## ScAgO (P4/nmm)
MACE-MPA-0 (machine-learned potential) results
elastic constant C44: 14.98 GPa
Poisson's ratio (Hill average): 0.282
longitudinal speed of sound in a polycrystal: 3.933 km/s
transverse speed of sound in a polycrystal: 2.166 km/s
elastic Debye temperature: 284.5 K

## Mg5SSeTe3 (R3m), +1.6% uniaxial strain along [0001]
DFT (LDA) results
theoretical smallest direct gap: 1.304 eV

## PdNiF6 (R-3), +1.5% shear strain between [0001] and [11-20]
MACE-MPA-0 (machine-learned potential) results
remark: without LO-TO splitting
highest zone-center phonon frequency: 542 cm⁻¹

## MgBeGe2P4 (No. 82)
PET-OMAD-S (machine-learned potential) results
remark: without LO-TO splitting
highest zone-center phonon frequency: 539 cm⁻¹

## Cd2SeTe (No. 115)
DFT (LDA) results
theoretical band gap: 0.4 eV

## In2STe2 (I41md)
DFT-HSE06 results
lattice constant a: 7.888 Å
lattice constant c: 13.26 Å
density: 4.160 g/cm³
mean distance to the nearest neighbour: 2.574 Å

## Ga2Al5As2Sb5 (R3m), +2.4% uniaxial strain along [0001], other dimensions held
PET-OMat-S (machine-learned potential) results
lowest optical phonon at the zone centre (negative if imaginary): 28.87 cm⁻¹

## BaAuSi3 (No. 107)
DFT-HSE06 results
density of states within about 0.2 eV of the Fermi level: 0.189 states/eV per atom

## BaMgIn3 (I-4m2)
M06-SX results
theoretical band gap: 0.0 eV

## Ga2Al3P5 (R3m)
PET-OMat-S+D3(BJ) (machine-learned potential) results
formation energy: -0.5 eV per atom

## Sc4AsSb3 (Cmmm)
DFT-PBEsol results
lowest optical phonon at the zone centre (negative if imaginary): 75.44 cm⁻¹

## CsSrAs (No. 129)
BEEF-vdW results
bulk modulus: 16 GPa

## LiBaSb (P-6m2)
PET-MAD-S 1.6 (machine-learned potential) results
elastic constant C44: 16.29 GPa
Poisson's ratio (Hill average): 0.211
longitudinal speed of sound in a polycrystal: 3.583 km/s
transverse speed of sound in a polycrystal: 2.169 km/s
elastic Debye temperature: 224.4 K

## B19 MoRh (Pmma)
DFT-HSE06 results
volume: 14 Å³ per atom

## CsK4H5 (No. 12)
DFT-r2SCAN results
mean distance from K to its 6 nearest neighbours: 2.872 Å

## Re2CoGa (No. 216)
OFR2 results
volume: 13 Å³ per atom

## Sc2SnGeO7 (No. 8)
DFT-HSE06 results
highest zone-centre vibration of the computed cell: 988.0 cm⁻¹

## Sc2Si2Se7 (No. 12)
SCAN+rVV10 results
volume: 26 Å³ per atom

## Nb2AlSb3 (No. 115)
DFT-r2SCAN results
remark: doubtful
resistivity at 300 K: 41 μΩ cm

## BaBeGeO4 (Cm)
DFT-HSE06 results
density: 4.649 g/cm³
mean distance to the nearest neighbour: 1.783 Å
lattice constant a: 8.927 Å
lattice constant b: 5.388 Å
lattice constant c: 5.094 Å
β of the conventional cell: 124.4 °

## nickel disilicide (No. 140)
DFT-HSE06 results
density of states within about 0.2 eV of the Fermi level: 0.204 states/eV per atom

## PtNiCu2 (No. 139)
r2SCAN+rVV10 results
formation energy: -0.1 eV per atom

## TiFeCoSi (F-43m)
RPA@PBEsol results
remark: doubtful: it includes the strain energy of another functional's geometry
formation energy: -0.5 eV per atom

## HfRu2Ga (Immm)
DFT-HSE06 results
volume: 15 Å³ per atom

## Y2SiSe (No. 141)
DFT (LDA) results
formation energy: -1.4 eV per atom

## CrB3 (No. 166)
PET-OMAD-S (machine-learned potential) results
remark: without LO-TO splitting
highest zone-center phonon frequency: 974 cm⁻¹

## MoWGe4 (Cmmm)
PET-MAD-S 1.6 (machine-learned potential) results
lowest optical phonon at the zone centre (negative if imaginary): 141.6 cm⁻¹

## BaLi2AlS4 (I222), on the lattice of BaAg2AlS4
DFT-HSE06 results
density of states within about 0.2 eV of the Fermi level: 0.799 states/eV per atom

## TaRu2 (No. 187)
PET-OMAD-S (machine-learned potential) results
remark: without LO-TO splitting
highest zone-center phonon frequency: 244 cm⁻¹

## Na2MgSnBr6 (No. 146)
MACE-MPA-0 (machine-learned potential) results
formation energy: -1.4 eV per atom

## CuSn2 (No. 12), on the lattice of AgSn2
DFT (LDA) results
theoretical band gap: 0.0 eV

## marcasite-type ruthenium diantimonide (No. 58)
DFT-PBEsol results
remark: without LO-TO splitting
highest zone-center phonon frequency: 249 cm⁻¹